Simulation summary

Task: estimate the DFT-r2SCAN result for the La-Ni compound LaNi2 (I41/amd).
Answer: interband part of Im ε(ω) at a photon energy of 0.5 eV 40, interband part of Im ε(ω) at a photon energy of 0.75 eV 35, interband part of Im ε(ω) at a photon energy of 1 eV 31, interband part of Im ε(ω) at a photon energy of 1.25 eV 31, interband part of Im ε(ω) at a photon energy of 1.5 eV 27 and interband part of Im ε(ω) at a photon energy of 2 eV 29